- magnesium ruthenium arsenide (MgRuAs) (Pnma), neutral Mg on the Ru site, 24-atom host supercell: r2SCAN meta-GGA mean outward relaxation of the nearest neighbours around the defect 0.102 Å, largest atomic shift in the host crystal 0.196 Å
- molybdenum ditelluride (P6_3mc), nanosheet, 1-layer-thick film: r2SCAN+rVV10 valence band maximum below the vacuum level 5.08 eV; vs measured: MoTe2 (P63/mmc): ionisation energy = 4.9 eV ((0001) face, photoemission)
- intermetallic ZrGa2 (Cmmm): AM05 theoretical band-gap energy 0.00 eV
- WMoSeTe3, nanosheet: TM (remark: doubtful) valence band maximum below the vacuum level 5.09 eV
- intermetallic TiTaMoIr, (110)-cut slab, ≈9 Å thick, Ir → Rh substitution at the outermost Ir sites: SG4 theoretical band-gap energy 0.00 eV
- Fe2CoNi3 (Cmmm), (100) surface, 6.9 Å film: HSE06 hybrid DFT (remark: doubtful) spin polarization P close to the Fermi level -15.99 %
- (110)-oriented intermetallic RhPd5 surface (P4/mmm), 7.7 Å slab: DFT (PBEsol) (remark: doubtful) D(E) averaged from about 0.2 eV below to about 0.2 eV above EF 2.018 states/eV per atom
- (010)-oriented intermetallic SrCaAuAl surface (Amm2), 8.7 Å slab: r2SCAN meta-GGA D(E) averaged from about 0.2 eV below to about 0.2 eV above EF 0.747 states/eV per atom